Simulation summary

rock-salt SnSe (Fm-3m), (001) surface, 17.8 Å film
functional: r²SCAN
remark: doubtful: it includes the strain energy of another functional's geometry
γ_surf: 0.14 J/m^2

In3Ga2P4As (Cm), neutral Ga vacancy (next to 4 P), 30-atom cell
functional: SCAN
calculated largest energy gap near the Fermi level: 0.679 eV
calculated E_LUMO − E_HOMO: 0.000 eV

Cd4 S1 Se3 (P3m1, trigonal), neutral cadmium monovacancy (site 3 of 4), vs. pure elements, 32 atoms/cell
functional: r²SCAN
E_f: 3.78 eV

Al4 Ba1 (I4/mmm, tetragonal), (100)-oriented surface, 6.8 Å thick film
functional: WC
DOS within ~0.2 eV of E_F: 0.618 states/eV per atom